Computed values

Q: What does optB88-vdW//r2SCAN+rVV10 give for the reaction Ru(PhEt)(Et-chd) → Ru(PhEt)* + Et-chd (Ru(PhEt)(Et-chd) = (1-ethyl-1,4-cyclohexadiene)(ethylbenzene)ruthenium) at a full inhibitor layer of trimethoxy(propyl)silane (bound by Si(nPr)(OMe)3 + H* → SiC5H13O2* + CH4O; 2.8 per nm²) on amorphous SiO2 film surface with an areal OH density of 4.1/nm² (in-plane cell area 1.45 nm²) (remark: not checked against measurements; crowded by its periodic images; from a constrained structure, not a true saddle; one patch of a glass that a learned potential made; the slab has a lower form)?
A: The E_a from the adsorbed state is 6.01 eV.

Task: estimate the transition-state theory with Eckart tunneling on ωB97M-V//ωB97X-D3(BJ) result for the gas-phase oxidative addition Rh(Me-amd)(CO)2 + H2 → RhH2(Me-amd)(CO)2 (Me-amd: N,N'-dimethylacetamidinate) (remark: this method missed its lab check on rates; may be far slower at low pressure).
Answer: log10 k at 100 °C (high-pressure limit, k in cm³ molecule⁻¹ s⁻¹) -22.7, log10 k at 200 °C (high-pressure limit, k in cm³ molecule⁻¹ s⁻¹) -20.4, log10 k at 300 °C (high-pressure limit, k in cm³ molecule⁻¹ s⁻¹) -18.9 and log10 k at 400 °C (high-pressure limit, k in cm³ molecule⁻¹ s⁻¹) -17.9

Task: estimate the transition-state theory on optB88-vdW//r2SCAN+rVV10 result for the reaction HfI4 → HfI3* + I* at a full inhibitor layer of 3-hexyne (bound by hexyne → C6H9* + ½ H2; 3.4 per nm²), less one molecule per cell, on bare W(110) (1.48 nm² cell, gas at 10 Pa) (remark: not checked against measurements; an unconfirmed saddle; with estimated vibrations).
Answer: common logarithm of the rate coefficient for the reverse process (per second) at 250 °C 10.5 and log10 of the reaction probability at 250 °C -0.5

Task: estimate the HSE06 result for C on the O site in magnesium oxide.
Answer: d_min(C–Mg), q = 0 2.18 Å and Δr(C) from the lattice site, q = 0 0.00 Å

Q: What does PBEsol + Boltzmann transport with a constant mean free path give for HfOsSi [Ima2] (r2SCAN structure, axes c < a < b) (remark: not checked against measurements)?
A: The [ρ(B) − ρ(0)]/ρ(0) (orbital, B ⊥ J, mean of three axes, Bλ = 100 T nm) is 1.8 %, the [ρ(B) − ρ(0)]/ρ(0) (orbital, B ⊥ J, mean of three axes, Bλ = 1000 T nm) is 42 %, the orbital Δρ/ρ (B ∥ I, three-axis average, Bℓ = 100 T nm) is 0.45 % and the orbital Δρ/ρ (B ∥ I, three-axis average, Bℓ = 1000 T nm) is 9.9 %.

Q: What does ωB97M-V//ωB97X-D3(BJ) give for the gas-phase dissociative ionization e⁻ + AlMe(OH)2 → Al(OH)2⁺ + CH3 + 2 e⁻ (remark: not checked against measurements; a structure keeps a stray imaginary mode)?
A: The minimum energy thermochemically required for the reaction at 0 K is 10.84 eV.

Q: What does PBEsol (partly with r2SCAN force constants) + T-matrix and Boltzmann transport give for Fe on Zn's site in ZnInGaO4 [R3m] (ordered model, charge +2, 4 unpaired electrons, no free-carrier scattering, 1e20 defects/cm³, averaged over directions) (remark: the same calculation in r2SCAN missed its lab check on dopants that give free carriers; leaves out scattering by the defect's spin or reorientation; the real, disordered material conducts heat much less well)?
A: The κ_L (300 K, defect mass perturbation only) is 23.1 W m-1 K-1.

Q: What does r2SCAN + Boltzmann transport with a constant mean free path give for Ta2PdSe6 [C2/m] (r2SCAN structure, axes b < c < a) (remark: this method missed its lab check; without dispersion, so weakly bound layers or chains may lie too far apart; the mean Hall coefficient's sign depends on the scattering that is assumed; the bands' parts of the mean Hall coefficient nearly cancel, so unequal scattering could change even its sign; so anisotropic that a polycrystal's value can lie far from the mean; numerically unsure, as it hardly conducts in one direction)?
A: The direction-averaged ordinary low-field Hall coefficient R_H at 295 K (negative for electrons) is -5.79 ×10⁻¹⁰ m³/C.

Q: What does ωB97M-V without VV10//ωB97X-D3(BJ) give for gaseous InCl2 (name: indium dichloride)?
A: The permanent electric dipole moment is 2.61 D.

Task: estimate the r2SCAN+rVV10 result for a neutral Zn atom on Ga's site in GaAs (111)B (clean, 2x2 reconstruction) (in-plane supercell area 1.66 nm²) (remark: this method missed its lab check; may include the trapping of the dopant's carrier).
Answer: segregation energy from the 6th to the 2nd atomic layer, negative if favorable 0.12 eV and energy of the atom in the fourth layer relative to the sixth layer -0.01 eV

Q: What does ωB97M-V//ωB97X-D3(BJ) give for the MoOCl + Br channel of gas-phase MoOClBr dissociation (remark: not checked against measurements)?
A: The bond cleavage energy at 0 K is 3.71 eV.

Task: estimate the r2SCAN result for N on O's site in cubic Sc2O3 [Ia-3] (in its lowest form at each charge) (remark: not checked against measurements).
Answer: lowest principal value of the defect elastic dipole, q = -1, Fermi energy at the valence-band maximum (expansion positive) 2.9 eV, middle eigenvalue of the elastic dipole tensor, charge state -1, E_F at the valence band maximum (positive for lattice expansion) 3.2 eV and P_1 in the -1 charge state for E_F = E_v (elastic dipole principal values ordered P_1 ≥ P_2 ≥ P_3, positive for dilatation of the crystal) 4.7 eV

Task: estimate the RPBE//rev-vdW-DF2 result for BH* dissociation to B* and H* on the Ru(0001) surface (remark: not checked against measurements).
Answer: reaction energy with each species adsorbed separately 0.02 eV

Task: estimate the ωB97M-V//r2SCAN+rVV10 result for the reaction H2O(g) → OH* + H* (dissociative adsorption) at neighbouring atoms of two dimers in one row (bare Si and bare Si) on otherwise H-terminated Si(001)-(2×1) (in-plane supercell area 2.36 nm²) (remark: r2SCAN+rVV10 missed its lab check on barriers).
Answer: activation barrier from the adsorbed state 0.16 eV, energy of the transition state above the separated reactants -0.81 eV and energy barrier of the reverse step 2.42 eV

Q: What does ωB97M-V//ωB97X-D3(BJ) give for the gas-phase dissociative ionization e⁻ + Ir(acac)2 → Ir(acac) + acac⁺ (rearranged) + 2 e⁻ (acac: acetylacetonato) (remark: not checked against measurements)?
A: The minimum energy thermochemically required for the reaction at 0 K is 13.33 eV.

Q: What does r2SCAN with semicore states give for an O atom (bonded to 1 In, 1 Ga and 1 Zn at 1.81 to 2.17 Å) in amorphous In-Ga-Zn-O (In:Ga:Zn = 1:3:2) (defect-free, melt-quenched sample 7) (remark: such values missed their lab check; a learned potential made the glass)?
A: The electric quadrupole coupling constant C_Q of the O-17 nucleus is 4.70 MHz.